Calculations on Sn4PbS5 (I4) with r²SCAN yield an atomic volume of 25.4 Å3/atom.
Calculations on a free-standing 2D crystal of PtSSe (Pm) (2-layer slab) with HSE06+D3 yield a theoretical band gap E_g of 1.31 eV.
Calculations on a neutral gallium vacancy in GaCsH4 (Pnma) (supercell size: 48 atoms) with r²SCAN yield an average outward breathing displacement of the defect's nearest neighbours of -0.532 Å and a maximum host-atom displacement of 2.751 Å.
Calculations on Al3CoPt2 (P4/mmm) with AM05 yield an average DOS within approximately ±0.4 eV of the Fermi level of 0.456 states/eV per atom.
Calculations on the (11-20) surface of KClF2 (R-3m) (6.5 Å film) with HSE yield a specific surface energy of 0.16 J/m^2.
With r²SCAN, we obtain for Sn4Nb3TaZr2Hf2 (C2) (remark: doubtful: the cell and its end members may not have kept one structure) a formation energy referenced to the I4mm phases of HfZrNb2Sn2 and HfZrTa2Sn2 of 0.103 meV per atom.
Calculations on a free-standing 2D crystal of Ga2In2S3Se (Cm) (thickness 1 layer) with rev-vdW-DF2 yield a cleaving energy of 0.26 J/m^2.
Calculations on Mn4NiAuN2 (P-6m2) with SevenNet-0 (machine-learned potential) yield a ΔH_f of -0.13 eV/atom.
Calculations on manganese incorporated on the copper sublattice (site 1 of 2) in InCu6Ag (P-6m2) (1 in every 18 substituted) with r²SCAN yield an average DOS within approximately ±0.4 eV of the Fermi level of 0.274 states/eV per atom, a spin polarization near E_F of -8.41 %, a total spin magnetic moment of the cell of 4.335 μ_B and a maximum local spin moment of 4.075 μ_B.
With GGA-PBEsol, we obtain for a neutral indium vacancy (12-fold site) in In5CoSm (P4/mmm) (28-atom cell, μ_i = μ_i(pure element)) (remark: not the ground state) a formation energy of 1.51 eV.
Calculations on arsenic incorporated on the nitrogen sublattice (site 8 of 8) in ScYN2 (R3m) (1 in every 24 substituted) with HSE yield a substitutional energy of 3.26 eV.
With PET-OMAD-S (machine-learned potential), we obtain for an AlGa4PSb4(1 0 0) slab (Imm2) (6.4 Å thick) a specific surface energy of 0.59 J/m^2.